PdAu in #12, neutral Au vacancy, 36-atom cell by r2SCAN => density of states within about 0.4 eV of the Fermi level 0.930 states/eV per atom
Pb3TiO5 in #4 by PBEsol => shear modulus (Hill average) 21.19 GPa, Young's modulus (Hill average) 47.95 GPa, Poisson's ratio (Hill average) 0.131
FeCoPt2 in #139, (100) surface plane, 5.7 Å film by HSE06 => net moment 1.66 μB/atom
VCrFe2 in #216 by AM05 => net moment 0.75 μB/atom
Hf2FeIr in #123, neutral Fe vacancy, 32-atom cell, from the pure elements by MS-PBEl (remark: doubtful: it includes the strain energy of another functional's geometry) => defect formation energy 1.17 eV
GaAl7As4Sb4 in #146, neutral Ga-on-As antisite (next to 3 Al and 1 Ga), 32-atom cell by HSE06 => calculated gap between filled and empty levels 0.000 eV
Sr4GaSi3 in #25 by PBEsol (remark: doubtful: the average over energy may be far from the value at the Fermi level itself, and can even change the other way) => density of states within about 0.4 eV of the Fermi level 0.441 states/eV per atom
Y4IrTe3 in #65, Lu at the Y position (next to 2 Ir and 4 Te), 1 in 16 by optB88-vdW (remark: doubtful: it includes the strain energy of another functional's geometry) => substitution energy 0.32 eV
Sc2Co3Al in #166, Cd at the Al position, 1 in 4 by MACE-MPA-0 (machine-learned potential) => substitution energy 1.78 eV
Ag2CdHg3Al2S8 in #5 by LDA (remark: doubtful: it includes the strain energy of another functional's geometry) => energy of mixing from AgCd2AlS4 and AgHg2AlS4 in the Ama2 structure 0.670 meV/atom
MnPd4Cu4 in #139 by MACE-MPA-0 (machine-learned potential) => bulk modulus 145 GPa
Sc2PdCuAl4 in #38 by r2SCAN => calculated band gap 0.00 eV